r2SCAN predicts that TaRh5Ga4 (P4/mmm) has a 5d-projected local density of states at the Fermi level per eV per tantalum atom of 0.86, a 4d-projected local density of states at the Fermi level per eV per rhodium atom of 0.35, a 4s-projected local density of states at the Fermi level per eV per gallium atom of 0.041 and a 4p-projected local density of states at the Fermi level per eV per gallium atom of 0.091. r2SCAN+U predicts that Sr<sub>6</sub>Ca<sub>2</sub>Co<sub>3</sub>Fe<sub>5</sub>O<sub>24</sub> (P2) has a 4d-projected local density of states at the Fermi level per eV per strontium atom of 0.002, a 3d-projected local density of states at the Fermi level per eV per calcium atom of 0.002, a 3d-projected local density of states at the Fermi level per eV per cobalt atom of 0.093, a 3d-projected local density of states at the Fermi level per eV per iron atom of 0.11 and a 2p-projected local density of states at the Fermi level per eV per oxygen atom of 0.11. r2SCAN gives CrRhGa2 (Fm-3m) a 3d-projected local density of states at the Fermi level per eV per chromium atom of 0.72, a 4d-projected local density of states at the Fermi level per eV per rhodium atom of 0.58, a 4s-projected local density of states at the Fermi level per eV per gallium atom of 0.057 and a 4p-projected local density of states at the Fermi level per eV per gallium atom of 0.18. r2SCAN predicts that the La-Mg-Ir-Al compound La<sub>2</sub>MgIr<sub>3</sub>Al<sub>4</sub> (P-4m2) has a 5d-projected local density of states at the Fermi level per eV per lanthanum atom of 0.96, a 4f-projected local density of states at the Fermi level per eV per lanthanum atom of 0.11, a 5d-projected local density of states at the Fermi level per eV per iridium atom of 0.56 and a 3p-projected local density of states at the Fermi level per eV per aluminum atom of 0.69. r2SCAN+rVV10 predicts that the yttrium indium titanium sulfide Y<sub>3</sub>In<sub>3</sub>TiS<sub>8</sub> (R-3m) has a 4d-projected local density of states at the Fermi level per eV per yttrium atom of 0.016, a 5s-projected local density of states at the Fermi level per eV per indium atom of 0.009, a 5p-projected local density of states at the Fermi level per eV per indium atom of 0.004, a 3d-projected local density of states at the Fermi level per eV per titanium atom of 0.14 and a 3p-projected local density of states at the Fermi level per eV per sulfur atom of 0.007. r2SCAN predicts that Ba2AgIn (P21/m) has a 5d-projected local density of states at the Fermi level per eV per barium atom of 0.29, a 4d-projected local density of states at the Fermi level per eV per silver atom of 0.010, a 5s-projected local density of states at the Fermi level per eV per indium atom of 0.016 and a 5p-projected local density of states at the Fermi level per eV per indium atom of 0.23. r2SCAN gives the Mg-Ag-Al compound Mg<sub>5</sub>Ag<sub>12</sub>Al<sub>2</sub> (C2/m) a 4d-projected local density of states at the Fermi level per eV per silver atom of 0.035 and a 3p-projected local density of states at the Fermi level per eV per aluminum atom of 0.57. r2SCAN gives the Mn-Au-Al compound MnAu<sub>6</sub>Al<sub>2</sub> (C2/m) a 3d-projected local density of states at the Fermi level per eV per manganese atom of 0.30, a 5d-projected local density of states at the Fermi level per eV per gold atom of 0.055 and a 3p-projected local density of states at the Fermi level per eV per aluminum atom of 0.28. r2SCAN+rVV10 predicts that the sodium platinum antimonide Na<sub>3</sub>PtSb<sub>2</sub> (Immm) has a 5d-projected local density of states at the Fermi level per eV per platinum atom of 0.29, a 5s-projected local density of states at the Fermi level per eV per antimony atom of 0.012 and a 5p-projected local density of states at the Fermi level per eV per antimony atom of 0.59. r2SCAN predicts that the Ru-Nb-Sn compound Ru<sub>2</sub>NbSn (I4/mmm) has a 4d-projected local density of states at the Fermi level per eV per ruthenium atom of 0.46, a 4d-projected local density of states at the Fermi level per eV per niobium atom of 0.78, a 5s-projected local density of states at the Fermi level per eV per tin atom of 0.022 and a 5p-projected local density of states at the Fermi level per eV per tin atom of 0.15. r2SCAN gives CoBiSb (Pmn21) a 3d-projected local density of states at the Fermi level per eV per cobalt atom of 0.49, a 6s-projected local density of states at the Fermi level per eV per bismuth atom of 0.017, a 6p-projected local density of states at the Fermi level per eV per bismuth atom of 0.24, a 5s-projected local density of states at the Fermi level per eV per antimony atom of 0.019 and a 5p-projected local density of states at the Fermi level per eV per antimony atom of 0.19. r2SCAN predicts that the La-Pd-Au compound La<sub>3</sub>Pd<sub>3</sub>Au<sub>2</sub> (P-62m) has a 5d-projected local density of states at the Fermi level per eV per lanthanum atom of 0.50, a 4f-projected local density of states at the Fermi level per eV per lanthanum atom of 0.061, a 4d-projected local density of states at the Fermi level per eV per palladium atom of 0.078 and a 5d-projected local density of states at the Fermi level per eV per gold atom of 0.027. r2SCAN predicts that Ba2Pt6GeSi (C2/m) has a 5d-projected local density of states at the Fermi level per eV per barium atom of 0.13, a 5d-projected local density of states at the Fermi level per eV per platinum atom of 0.18, a 4s-projected local density of states at the Fermi level per eV per germanium atom of 0.024, a 4p-projected local density of states at the Fermi level per eV per germanium atom of 0.32 and a 3p-projected local density of states at the Fermi level per eV per silicon atom of 0.27. r2SCAN gives the yttrium tantalum nitride YTaN<sub>2</sub> (P6<sub>3</sub>/mmc) a 4d-projected local density of states at the Fermi level per eV per yttrium atom of 0.046, a 5d-projected local density of states at the Fermi level per eV per tantalum atom of 0.022 and a 2p-projected local density of states at the Fermi level per eV per nitrogen atom of 0.009. r2SCAN predicts that the Ta-Fe compound TaFe<sub>4</sub> (I4/m) has a 5d-projected local density of states at the Fermi level per eV per tantalum atom of 0.51 and a 3d-projected local density of states at the Fermi level per eV per iron atom of 0.45. r2SCAN+U+rVV10 gives iron(IV) chloride (Cmmm) a 3d-projected local density of states at the Fermi level per eV per iron atom of 0.037 and a 3p-projected local density of states at the Fermi level per eV per chlorine atom of 0.51.